Task: estimate the r2SCAN meta-GGA result for Sr2HfTaO6 (Fm-3m, No. 225).
Answer: formation energy -3.3 eV per atom

Task: estimate the r2SCAN+U+rVV10 result for Rb2MoCl6 (R-3m, No. 166).
Answer: formation energy -1.7 eV per atom
When Rb2MoCl6 (Fm-3m) is measured, the formation enthalpy is -1479 kJ/mol (single crystal, 298 K).

Task: estimate the r2SCAN meta-GGA result for Ba2OF2 (P42/mcm, No. 132).
Answer: formation energy -3.5 eV per atom

Task: estimate the r2SCAN meta-GGA result for Fe2TiGe (P4/mmm).
Answer: formation energy -0.3 eV per atom

Task: estimate the r2SCAN+rVV10 result for Pt2GeBi3 (Pm).
Answer: formation energy -0.3 eV per atom

Q: What does r2SCAN+U give for Tl2VF6 (Immm, No. 71)?
A: The formation energy is -2.6 eV per atom.

Task: estimate the r2SCAN+U result for RaMn2O(PO4)2 (C2).
Answer: formation energy -2.6 eV per atom

Task: estimate the r2SCAN+rVV10 result for CsK2CdBr5 (I4/mcm, No. 140).
Answer: formation energy -1.7 eV per atom